Simulation summary

compound & symmetry & system & method & remark & result \\
\hline
interstitial H in non-crystalline Ga$_2$O$_3$ & - & 180-atom cell, configuration 6 & HISS + transition-state theory with r2SCAN prefactors & a learned potential made the glass; the activation energy is too high, to judge by measurements; the highest saddle's energy is only estimated & log10 of the effective defect diffusivity in cm²/s at 100 °C, Fermi level at the conduction band minimum, including trapping at charge -1 -28.9; log10 of the effective defect diffusivity in cm²/s at 200 °C, Fermi level at the conduction band minimum, including trapping at charge -1 -23.2; log10 of the effective defect diffusivity in cm²/s at 300 °C, Fermi level at the conduction band minimum, including trapping at charge -1 -19.5; log10 of the effective defect diffusivity in cm²/s at 400 °C, Fermi level at the conduction band minimum, including trapping at charge -1 -16.9 \\
gaseous ReOF5⁻ & - & doublet, anion of: pentafluorooxorhenium & ωB97X-D3(BJ) & - & zero point energy (ZPE) 0.392 eV; smallest harmonic wavenumber 156 cm-1; highest ν$_{harm}$ 1086 cm-1 \\
non-crystalline Al$_2$O$_3$ with 7.2 surface OH groups per square nanometer & - & reaction O-[C6H15Si]* + MoCl5 → O-MoCl4* + [C6H15Si]Cl at a full inhibitor layer of butyl(dimethylamino)dimethylsilane (bound by SiMe2(nBu)(NMe2) + H* → SiC6H15* + C2H7N; 2.7 per nm²), less one molecule per cell,, cell footprint 1.11 nm², gas pressure set to 10 Pa & transition-state theory on optB88-vdW//r2SCAN+rVV10 & not checked against measurements; from a constrained structure, not a true saddle; one patch of a glass that a learned potential made; the reference layer relaxed to a lower form; the slab has a lower form; the true top may be higher; with estimated vibrations & log10 of the surface reaction rate constant relative to the adsorbed state, k in s⁻¹, T = 400 °C -2.2 \\
CuAu-ordered Ga$_{0.5}$Al$_{0.5}$As & P$\bar{4}$m2 & W atom occupying a Ga lattice site, ordered alloy, chemical potentials referenced to the elemental phases & HSE06 & a hybrid suits this metal reservoir poorly; not checked against measurements & formation energy (E$_F$ = E$_g$/2) 3.70 eV; lowest-formation-energy charge state at midgap 1 e; defect formation energy ΔH$_D$,q (q = +1, E$_F$ = E$_V$) 2.78 eV; defect formation energy ΔH$_D$,q (q = 0, E$_F$ = E$_V$) 3.91 eV; defect formation energy ΔH$_D$,q (q = -1, E$_F$ = E$_V$) 5.66 eV \\
amorphous InGaZnO4 & - & Ga atom (with a share of the trapped electrons; neighbours O at 1.87, 1.88 and 1.93 Å; nearest metal In at 2.95 Å; 3.69 Å from the defect) at interstitial H (charge -1; as a hydroxyl; nearest metals Ga at 2.2 Å, Ga at 2.5 Å, Ga at 2.7 Å, Zn at 2.8 Å and In at 3.0 Å) & r2SCAN & not checked against measurements; a learned potential made the glass; metals trap two of the electrons, and in HSE06 such forms are almost never as stable as charge +1; includes a lasting rearrangement of the glass; without the cell's charged background, about 0.2 eV higher per unit of positive charge; with the core hole its sign may differ & initial-state contribution to the Ga 1s binding energy shift from the average over Ga atoms in the defect-free film 0.03 eV; initial-state Ga 1s core-level binding energy shift relative to the same atom in the defect-free structure 0.59 eV \\
gaseous butanal & - & O atom (bonded to C), isolated-molecule calculation & r2SCAN ΔSCF on r2SCAN+rVV10 geometries & - & O 1s photoelectron peak position on a vacuum-referenced binding-energy scale calibrated with one experimental line 538.20 eV; O 1s CLS relative to O coordinated to 2 H in an isolated H$_2$O molecule -1.70 eV; O 1s XPS shift due to initial-state effects, relative to O with 2 bonded H neighbors in H$_2$O vapor -0.13 eV; final-state component ΔE$_{final}$ of the O 1s shift from O bonded to 2 H in H$_2$O gas -1.57 eV \\
GaAs (space group F-43m) doped with Sn to 1.4×10²¹ cm⁻³ (6.25% substitution of Ga) & - & neutral dopants on a regular lattice, r2SCAN cell of the dopant-free crystal & r2SCAN & rough, as the carriers share unlike valleys & mean lattice strain Δa/a on cell relaxation 0.853 %; relative change in lattice parameter per unit dopant concentration 6.21 Å3 \\
step with initial state cyclo[CH(O)CHCHCHCH]* and final state CHCHCHCHCHO* on Rh (111) & - & - & RPBE//rev-vdW-DF2 & not checked against measurements & energy change of the surface reaction, each species adsorbed on its own -0.30 eV \\
hydrogenated amorphous silicon carbonitride (SiCN:H) with 39% H (modelled as Si36N22C28H54) & - & reaction Si-C + H2S → Si-SH + H-C of one molecule with one Si-C bond, at one 1.9 Å bond picked as typical, with the attacked Si bonded to 1 N and 3 C, and the leaving C to 1 H and 3 Si at angles of 104°, 110° and 121° to the bond, in the product & r2SCAN+rVV10 & the glass is a bond-switching model & d(Si–C) between the attacked and leaving atoms 2.75 Å; distance from the molecule-derived S to the attacked Si site 2.20 Å; distance between the S of the molecule and the transferred H 2.87 Å; d(C_leaving–H_transferred) 1.11 Å \\
pristine (10$\bar{1}$0) face of GaN & - & ordered monolayer of the thiol C18H38S (R-SH → RS* + H*, R = octadecyl, H* on a surface anion) & BEEF-vdW on rev-vdW-DF2 geometries & not checked against measurements; a small difference, which magnifies errors & reaction energy per additional molecule as coverage goes from 2.43 to 3.04 nm⁻² (negative if favourable) -3.7 eV; reaction energy per additional molecule as coverage goes from 3.04 to 4.06 nm⁻² (negative if favourable) -3.4 eV \\
SiHOH(ads) → OH(ads) + SiH(ads) on Mo(321) & - & - & optB88-vdW//rev-vdW-DF2 & the same calculation in rev-vdW-DF2 missed its lab check; further bonds break past the saddle & barrier height from the adsorbed reactant to the transition state 0.21 eV \\
non-crystalline HfO$_2$ with 6.7 surface OH groups per square nanometer & - & reaction SiMe(NMe2)3 → SiMe(NMe2)2* + NMe2* (SiMe(NMe2)3 = tris(dimethylamino)(methyl)silane), cell footprint 1.19 nm², gas pressure set to 10 Pa & transition-state theory on r2SCAN+rVV10 & this method missed its lab check on sticking probabilities; one patch of a glass that a learned potential made; with estimated vibrations & log10 of the attempt frequency for reaction from the adsorbed state in s⁻¹ at 250 °C 11.5; log10 of the surface reaction rate constant relative to the adsorbed state, k in s⁻¹, T = 250 °C -3.6 \\
AsH$_3$ adsorbed on the clean Pt(111) surface & - & 0.94 intact molecules per nm² & vdW-DF2 & at best metastable, as a reacted form is lower in r2SCAN+rVV10 & closest bonding distance of adsorbate As to surface Pt 2.44 Å \\
yttrium-doped ZrO$_2$, antipolar orthorhombic phase (Pbca), 18.8% of cation sites doped, 4.69% of oxygen sites vacant as compensation & - & 0 GPa, Zr$_{26}$Y$_6$O$_{61}$ quasirandom supercell, single configuration & r2SCAN & the antipolar phase is strongly distorted; a more distorted form of the stress-free antipolar phase is lower & shortest edge length of the pseudo-cubic unit cell 5.113 Å; b$_{pc}$ (a$_{pc}$ ≤ b$_{pc}$ ≤ c$_{pc}$) 5.172 Å; longest pseudocubic lattice parameter 5.267 Å \\
parallel-plate capacitor of wurtzite-type GaN(0001) with both Al(111) plates grounded & - & 8 cation planes thick, fcc Al strained to fit the film, single domain & PBEsol in Quantum ESPRESSO on r2SCAN+rVV10 geometries & not checked against measurements; an electrode reconstructed; an interface reacted; sensitive to the k-mesh & out-of-plane E-field in the film (negative if depolarizing) 0.7 MV/cm \\
parallel bilayer of SnSe2 on HfSe2 midway between AbC AbC and AbC BcA stacking & - & stacking written from the bottom layer up, anion sites capitalized, lattice mismatch fully accommodated by strain & rev-vdW-DF2 & not checked against measurements & electrostatic potential step Δφ across the slab (vacuum above minus below) -51.0 mV \\
nickel disilicide (NiSi$_2$) & Fm$\bar{3}$m & unsupported nanowire of diameter 0.61 nm with its axis along [100], made, wire stoichiometry Ni$_4$Si$_8$, 12 atoms in the 1D unit cell & r2SCAN & this method missed its lab check on elements' work functions; partly reconstructed from the ideal cut; magnetic here, unlike the bulk, perhaps spuriously & work function Φ 4.80 eV \\
the gas-phase reaction Cu(iPrCp) → Cu + iPrCp & - & - & a collision-limit estimate on ωB97M(2)//PBE0-D3(BJ) & not checked against measurements & maximum possible log10 k∞ at 200 °C, k∞ in s⁻¹ -9.7; maximum possible log10 k∞ at 300 °C, k∞ in s⁻¹ -5.0; maximum possible log10 k∞ at 400 °C, k∞ in s⁻¹ -1.8 \\
bare Ru(0001) & - & reaction MoO2Cl2 → MoO2Cl* + Cl* at a full inhibitor layer of acetylacetone (enol) (bound by Hacac → C5H7O2* + ½ H2; 2.5 per nm²), 1.57 nm² cell & r2SCAN+rVV10 & not checked against measurements; the top may be a constrained point on the way into the layer & transition-state energy referenced to the reactants at infinite separation -0.55 eV \\
α-cristobalite SiO2(101) with 4.9 single silanols per nm² & - & Hf atom (in C10H26HfN3; bonded to 3 N, and to 2 O of the surface) of the adsorbed product of the step O-Hf(NEt2)3* → O-Hf(NHEt)(NEt2)2* + CH2=CH2 (earlier: Hf(NEt2)4 binds at O-H and loses NEt2 as HNEt2), coverage 0.61 per nm² & PBEsol ΔSCF on r2SCAN+rVV10 geometries & not checked against measurements; the product may have lower forms; less sure for a transition metal in a compound & core-level Hf 4f7/2 binding-energy shift (relative to Hf bonded to 4 N in gaseous Hf(NEt2)4) 0.84 eV \\
amorphous Al$_2$O$_3$ layer between (110)-oriented tungsten electrodes with an additional 6.2 oxygen atoms per square nanometre & - & added O atom (bonded to 6 W at 1.95 to 2.63 Å; 3.3 Å into the electrode from the electrode's outer plane) at interstitial O (3.3 Å into the electrode from the electrode's outer plane) in a stack & PBEsol ΔSCF on r2SCAN geometries & atoms' shifts narrowly missed their lab check; one small model of the interface; the stack has a lower, rebuilt form; the shift's zero is unsure by a few tenths of an eV; includes this model's interface dipole & ΔE$_B$(O 1s) relative to the mean E$_B$ 3 to 5.5 Å from the metal in amorphous Al$_2$O$_3$ without the defect 0.29 eV; initial-state part of the O 1s XPS chemical shift, measured from the mean line position 3–5.5 Å away from the metal in amorphous Al$_2$O$_3$ with the defect absent 2.12 eV; screening part of the O 1s XPS chemical shift, measured from the mean line position 3–5.5 Å away from the metal in amorphous Al$_2$O$_3$ with the defect absent -1.83 eV \\
diamond (carbon) & - & substitutional F, total spin moment of 2 μB in the -1 charge state and 1 μB in the -2 charge state & HSE06 & such energies were too low in their lab check & vertical photoionisation energy for electron release from charge state -2 0.25 eV; vertical transition energy for radiative hole capture, initial charge state -2 5.05 eV; vertical photoionization energy for hole emission from charge state -1 5.27 eV \\
gaseous CrO2 & - & - & PBE0-D3(BJ) & - & d(Cr-O), centre to ligand 1.585 Å; IAO partial charge of the central Cr atom 1.38 e; central-atom Cr charge from Bader charge analysis 1.75 e \\
one-layer-thick 2D MoS$_2$ & - & one impact of a neutral 25 eV H atom, projectile launched perpendicular to the surface, aimed to miss one top-layer sulfur atom by 1.44 Å and another by 1.89 Å, 0 K target, depths taken from the highest host atom, negative above it & r2SCAN molecular dynamics & one trajectory, not a mean & ΔE$_{pot}$(t = 0.1 fs) -0.05 eV; ΔE$_{pot}$(t = 1 fs) -0.08 eV; ΔE$_{pot}$(t = 1.9 fs) -0.15 eV; ΔE$_{pot}$(t = 2.9 fs) -0.22 eV; ΔE$_{pot}$(t = 3.8 fs) 0.28 eV; ΔE$_{pot}$(t = 4.7 fs) 0.52 eV \\
gas-phase dissociative ionization e⁻ + NiCp(allyl) → Ni(allyl)⁺ + Cp + 2 e⁻ & - & - & ωB97M-V//ωB97X-D3(BJ) & not checked against measurements & minimum energy thermochemically required for the reaction at 0 K 10.47 eV \\
fluorite calcium difluoride & - & As atom occupying a F lattice site, at the chemical-potential limit giving the lowest formation energy, Δμ(As) = -0.06 eV, Δμ(F) = -5.12 eV (elemental references) & r2SCAN with HSE06 band edges & not checked against measurements & defect formation energy ΔH$_D$,q (q = +2, E$_F$ = E$_V$) -4.64 eV; defect formation energy ΔH$_D$,q (q = +1, E$_F$ = E$_V$) 0.42 eV; defect formation energy ΔH$_D$,q (q = 0, E$_F$ = E$_V$) 5.91 eV; defect formation energy ΔH$_D$,q (q = -1, E$_F$ = E$_V$) 11.89 eV; defect formation energy ΔH$_D$,q (q = -2, E$_F$ = E$_V$) 18.82 eV; formation energy (E$_F$ = E$_g$/2) 4.80 eV \\
reaction Ru(acac)2(CO)2* + H* → Ru(acac)(CO)2* + Hacac* on Al-terminated RuAl(100) & - & Hacac: acetylacetone (enol), acac: acetylacetonate & rev-vdW-DF2 & this method puts whole depositions too far uphill & energy change of the surface reaction, each species adsorbed on its own -2.00 eV \\
aqueous Si-O scission with HCl as the etching species (Si(OH)$_2$F-OSi(OH)$_3$ cluster for SiO$_2$) & - & 1 M pre-complexed etchant, +3 explicit H2O, associative route, alternative to the lowest route found & ωB97M-V/C-PCM//B3LYP-D4 & this method missed its lab check & overall free-energy barrier ΔG‡ (25 °C, largest climb from the reactants or any earlier minimum) 90.2 kJ mol⁻¹ \\
an extra Cu atom in hydrogenated amorphous silicon, with 10% H & - & mean over cells' lowest sites & HSE06 on r2SCAN geometries & not checked against measurements; a learned potential made the glass; charge or spin leaves the guest in some cells & charge-state transition level (1+/0) referenced to the VBM 0.95 eV; charge-state transition level (0/1−) referenced to the VBM 0.98 eV \\
amorphous Si$_3$N$_4$ with 4.3×10¹⁴ cm⁻² NH$_2$ and 4.3×10¹⁴ cm⁻² NH & - & reaction Co(CO)3(NO) → Co(CO)2(NO)* + CO, cell footprint 1.16 nm², gas pressure set to 10 Pa & transition-state theory on ωB97M-V//r2SCAN+rVV10 & r2SCAN+rVV10 missed its lab check on sticking probabilities; its edge-sharing tetrahedra may be unusually reactive; its electronic state is in doubt; one patch of a glass that a learned potential made; the slab has a lower form & log10 of the reverse rate constant in s⁻¹ at 250 °C 5.4; log10 of the reaction probability at 250 °C -8.4 \\
gas-phase reaction TiCl3(OiPr) → TiCl3(OH) + propene & - & - & transition-state theory on CCSD(T)//PBE0-D3(BJ) & not checked against measurements & log10 of the high-pressure-limit rate constant in s⁻¹ at 200 °C -8.5; log10 of the high-pressure-limit rate constant in s⁻¹ at 300 °C -4.6; log10 of the high-pressure-limit rate constant in s⁻¹ at 400 °C -1.8 \\
interstitial hydrogen near the interface between Si$_4$O$_5$N$_2$ and Si(001) & - & 4.3 Å inside a-Si$_4$O$_5$N$_2$ from interface 1, coordinated by 1 N (q = +1) or 1 Si (q = -1) & HSE06 & one site in one model; this method missed its lab check; includes rebonding & ΔQ (+1/-1) 5.8 amu^½ Å \\